We ran r2SCAN on an In atom (bonded to 5 O at 2.13 to 2.21 Å) in amorphous InGaZnO4 generated with a cooling rate of 270 K/ps (defect-free, quenched sample 8) (remark: such values missed their lab check, which had only other elements; a learned potential made the glass; the sign means little, as η is near 1) and found that its ¹¹⁵In NMR quadrupolar coupling parameter C_Q is 238 MHz and its asymmetry η_Q of the quadrupole coupling tensor is 0.90.

We ran rev-vdW-DF2//r²SCAN+rVV10 on the etch step (*O)3Si(OH) + HF(g) + HF(g) → (*O)3SiF + HF(g) + H2O(g) (HF replacing OH, with a second HF as the proton's relay) on α-quartz SiO2(10-10) with 7.6 vicinal silanols per nm² (1.31 nm² cell) (remark: not checked against measurements) and found that its ΔE_ads of the co-adsorbed reactant pair (negative if favorable) is -1.10 eV, its E_rxn (non-interacting products minus non-interacting reactants) is 0.08 eV, its relative energy of the adsorbed product state (separated reactants = 0) is -0.90 eV and its energy to remove the two co-adsorbed product molecules to the gas phase is 0.98 eV.